Crystal, Space group, Case, Method, Remark, Result
trigonal RbInMo₂O₈ (rubidium indium molybdate), #164, "N_O (1-fold site), 1 in 24", GGA-PBEsol, -, cell spin magnetic moment 1 μB; highest spin magnetic moment among all atomic sites 0.532 μB
rhombohedral Mg₃V₂O₈ (magnesium orthovanadate), #166, "Sn_V, 1 in 4", optB86b-vdW+U, -, cell spin magnetic moment 1 μB; highest spin magnetic moment among all atomic sites 0.241 μB
InS₂Sc, -, "film, in (112̄0) orientation,, about 7 Å thick (on the ordered crystal's own axes), with Se for the outermost S", GGA-PBEsol, -, calculated bandgap energy 0.99 eV
monoclinic Al₄GaInN₂P₄, #8, -, r²SCAN, -, B_0 107 GPa
cubic AlNi₂V(110) surface, #225, 10.1 Å film, DFT-LDA, -, electronic DOS in a window of about ±0.2 eV centered on the Fermi energy 1.012 states/eV per atom
trigonal Ba₃MnO₉Ti₂, #164, "V_O⁰ (next to 1 Mn and 1 Ti), 30-atom cell, from the pure elements", r²SCAN, -, E_form 3.12 eV
monoclinic ordered In₀.₅Ga₀.₅N, #9, "V_Ga⁰ (site 2 of 2), 32-atom cell, from the pure elements", HSE, doubtful: it includes the strain energy of another functional's geometry, E_form 7.62 eV
monoclinic F₆FeMgSn, #5, "V_F⁰ (site 1 of 3), 27-atom cell", r²SCAN, -, cell spin magnetic moment 11 μB; highest spin magnetic moment among all atomic sites 3.522 μB
tetragonal Sr₃YZn₄(110) surface, #123, 10.6 Å film, PET-MAD-S 1.6 (machine-learned potential), -, surface formation energy 0.67 J/m2
tetragonal InNb₂Rh₂, #139, -, GGA-PBEsol, -, cell volume per atom 16.5 Å³/atom
orthorhombic CuLuPbSe₃, #63, -, PET-OMat-S (machine-learned potential), -, formation energy -0.99 eV per atom
orthorhombic Ba₂CuGeSi₂, #69, "Ge_Si⁰, 24-atom cell, from the pure elements", PET-OMAD-S (machine-learned potential), -, E_form -0.18 eV
tetragonal Cd₄S₄TeZn(100) surface, #119, 6.2 Å film, BEEF-vdW, doubtful: it includes the strain energy of another functional's geometry, surface formation energy 0.38 J/m2
tetragonal Ba₂HfS₂Se₂, #139, -, HSE, -, a 4.960 Å; length of lattice vector c 16.41 Å; density 5.556 g/cm^3; mean nearest-neighbour (NN) spacing 2.756 Å; closest atom–atom distance 2.480 Å
triclinic SSe₉Sn₃Ta₂, #1, "V_Se⁰ (site 9 of 9), 30-atom cell, from the pure elements", r²SCAN+D3(BJ), -, E_form 1.59 eV
Ir₅Mn, -, "film, in (010) orientation,, about 11 Å thick, with Pt for the outermost Ir", HISS, -, calculated bandgap energy 0.00 eV